formula	space group	case	method	remark	result
Ti$_{5}$MoCu$_{2}$	I4/mmm	(100) face, 11.1 Å film	PBEsol	-	computed energy gap 0.0 eV
FeCoSi	Pnma	Al$_\text{Si}$ defect, 1 in 8	r²SCAN	-	near-Fermi-level density of states (DOS, window half-width ≈ 0.4 eV) 0.660 states/eV per atom; degree of spin polarisation around E$_{F}$ -45.15 %; total spin magnetic moment of the cell 24.27 μ_B; max. atomic spin moment m$_{s}$ 2.570 μ_B
Nb$_{2}$O$_{5}$ (niobium(V) oxide)	P-1	Ge$_\text{Nb}$ defect, 1 in 8	PBEsol	doubtful: it relaxed to a cell whose proportions differ from the given one's by over 8%	total spin magnetic moment of the cell 1 μ_B; max. atomic spin moment m$_{s}$ 0.584 μ_B
pseudowollastonite-type strontium metasilicate	-	In$_\text{Si}$ defect (site 1 of 2), 1 in 6	HISS	-	computed largest spacing between adjacent energy levels near the Fermi level 4.908 eV; total spin magnetic moment of the cell 1 μ_B; max. atomic spin moment m$_{s}$ 0.353 μ_B
G-phase Ti$_{6}$Ni$_{7}$Al$_{16}$	-	Ni$_\text{Ti}^{×}$ defect, 29-atom cell, from the pure elements	r²SCAN	-	formation energy E$_{f}$ 1.2 eV
Ni$_{5}$Si	Pmmn	(001) face, 9.8 Å film	WC	doubtful: it includes the strain energy of another functional's geometry	surface energy σ 2.9 J/m^2
ZrTa$_{2}$MoS$_{8}$	Pmm2	-	rVV10	doubtful: two programs disagree under rVV10	near-Fermi-level density of states (DOS, window half-width ≈ 0.4 eV) 0.484 states/eV per atom
CaPd2O4	I41/a	neutral Ca-on-Pd antisite, 28-atom cell, from the pure elements	r²SCAN	-	formation energy E$_{f}$ -3.0 eV
Y2GeCl2	P-3m1	sheet, 2 layers	HSE06+D3	-	computed direct band gap 1.050 eV
Rb2KCoH6	Fm-3m	(110) surface, 5.9 Å film	PBEsol	-	surface energy σ 0.4 J/m^2
ordered Sn$_{0.25}$Si$_{0.25}$Ge$_{0.5}$	Pmc2$_{1}$	(010) face, 21.3 Å film, hydrogen-capped	optB86b-vdW	doubtful: it includes the strain energy of another functional's geometry	surface energy γ relative to the bulk crystal and gas-phase H$_{2}$ 0.595 J/m^2
Fe11Si5	Pm-3m	Li substituting for Si (site 2 of 3), 1 in 10	r²SCAN	doubtful: the cells may be in different spin or electronic states, so their differences needn't come from the stated change	lattice parameter a 5.619 Å; average distance from the dopant site to its 8 nearest neighbors 2.490 Å; relative change in volume per atom 4.565 %
V2Ni9Ge	P4/mmm	-	r²SCAN	-	lattice parameter a 3.522 Å; cell parameter along the c axis 10.60 Å
Cs$_{3}$MnI$_{5}$	I4/mcm	I$_\text{i}^{×}$ defect, 36-atom cell	HSE06	-	computed largest spacing between adjacent energy levels near the Fermi level 2.766 eV; computed energy gap between occupied and unoccupied states 1.115 eV; total spin magnetic moment of the cell 19 μ_B; max. atomic spin moment m$_{s}$ 4.592 μ_B
MgLa2Al	P4/mmm	(110) surface, 10.7 Å film	vdW-DF-cx	doubtful: the cells may differ in a second way, such as a distortion that only some of them made, so their differences needn't come from the stated change	near-Fermi-level density of states (DOS, window half-width ≈ 0.2 eV) 1.226 states/eV per atom
CdCN2	I-42d	(110) surface, 10.3 Å film	HSE06	-	E$_{vac}$ − E$_{VBM}$ 6.7 eV
Ni$_{8}$Al	I4/mmm	(001) face, 7.0 Å film	LDA	-	workfunction 4.8 eV
IrPd7	Fm-3m	Li substituting for Ir, 1 in 4	r²SCAN	-	near-Fermi-level density of states (DOS, window half-width ≈ 0.4 eV) 1.569 states/eV per atom
hexagonal cadmium telluride	-	Mn$_\text{Cd}$ defect, 1 in 18	r2SCAN+rVV10	doubtful: it includes the strain energy of another functional's geometry	ΔE$_{sub}$ -0.1 eV
ZrAuGa	P6$_{3}$mc	-	r²SCAN	-	lattice parameter a 4.380 Å; cell parameter along the c axis 6.708 Å; crystal density 10.66 g cm⁻³; mean distance to the closest neighbouring atom 2.676 Å; minimum nearest-neighbour distance 2.598 Å
Si3C2Ge	P-4m2	neutral Ge vacancy, 48-atom cell	HSEsol	doubtful	near-Fermi-level density of states (DOS, window half-width ≈ 0.4 eV) 0.136 states/eV per atom
SrGaNbO$_{5}$	C2/c	-	PBEsol	-	lowest photon energy hν with α ≥ 10 μm⁻¹ 3.812 eV; R at 589 nm 15.58 %; index of refraction n for 589 nm light 2.304; absorption index k at 589 nm 0.000; index of refraction n for 193 nm light 1.685; absorption index k at 193 nm 0.904
LaCN$_{2}$F	Cmcm	As$_\text{N}$ defect, 1 in 20	PET-OMAD-S (machine-learned potential)	-	ΔE$_{sub}$ 2.1 eV
Mg$_{3}$HfTi$_{2}$Pd$_{6}$	Cmmm	-	HSE06	-	ΔE$_{f}$ -0.8 eV atom⁻¹
ordered Mg$_{0.4}$Cd$_{0.6}$S	I-4m2	(100) face, 6.1 Å film	PBEsol	-	E$_{vac}$ − E$_{VBM}$ 5.9 eV
ordered Ga$_{0.5}$Al$_{0.5}$P	C2	Hg$_\text{Al}$ defect (site 2 of 3), 1 in 9	WC	doubtful: it includes the strain energy of another functional's geometry	ΔE$_{sub}$ 2.3 eV
CoAlGe	P4/nmm	(100) face, 7.8 Å film	optB86b-vdW	doubtful: the differences between the cells may be largely numerical noise or rounding	workfunction 4.9 eV
SrLaAuSTe$_{2}$	Cmcm	-	TM	doubtful: it includes the strain energy of another functional's geometry	ΔE$_{f}$ -1.4 eV atom⁻¹
chalcopyrite zinc tin arsenide	-	Mg$_\text{Sn}$ defect, 1 in 8	SevenNet-l3i5 (machine-learned potential)	-	ΔE$_{sub}$ -0.3 eV
Ca$_{2}$In$_{2}$S$_{5}$	P-3m1	isolated sheet, 1 layer	rVV10	-	E$_{vac}$ − E$_{VBM}$ 5.8 eV
ScCu$_{2}$InO$_{4}$	C2/m	Ti$_\text{Sc}$ defect, 1 in 4	PBEsol	doubtful	total spin magnetic moment of the cell 0.499 μ_B; max. atomic spin moment m$_{s}$ 0.317 μ_B
AlBiS$_{2}$	P2/c	(010) face, 10.5 Å film	r2SCAN+SOC	-	workfunction 5.3 eV